In$_{6}$PAs$_{5}$ [R3, #146], neutral Cu interstitial defect, 24-atom simulation cell, with respect to the elemental phases by MACE-MPA-0 (machine-learned potential) → defect formation energy 1.3 eV
Sr$_{2}$Ag$_{4}$In$_{3}$Al [P-4m2, #115], neutral In on the Ag site (site 1 of 3), 30-atom simulation cell, with respect to the elemental phases by vdW-DF-cx (remark: doubtful: it includes the strain energy of another functional's geometry) → defect formation energy -0.4 eV
Heusler NbNi$_{2}$Sn, neutral Ni vacancy, 32-atom simulation cell, with respect to the elemental phases by r²SCAN+rVV10 → defect formation energy 0.5 eV
YAg$_{9}$Bi$_{2}$ [C2/m, #12], neutral Ag vacancy (site 1 of 3), 36-atom simulation cell, with respect to the elemental phases by r2SCAN meta-GGA → defect formation energy 0.2 eV
CaCu$_{7}$O$_{12}$ [Im-3, #204], neutral N interstitial defect, 40-atom simulation cell, with respect to the elemental phases by SOGGA (remark: doubtful: it includes the strain energy of another functional's geometry) → defect formation energy 1.5 eV
LiTl$_{2}$GaF$_{6}$ [P-3m1, #164], neutral native Li interstitial, 30-atom simulation cell, with respect to the elemental phases by r²SCAN+SOC → defect formation energy 0.1 eV
Fe$_{4}$PtNi$_{3}$ [P4/mmm, #123], neutral Ni on the Fe site, 32-atom simulation cell, with respect to the elemental phases by DFT (PBEsol) → defect formation energy 0.0 eV
cubic diamond (carbon), neutral O interstitial defect, 54-atom simulation cell, with respect to the elemental phases by DFT-LDA (remark: doubtful: it includes the strain energy of another functional's geometry) → defect formation energy 6.8 eV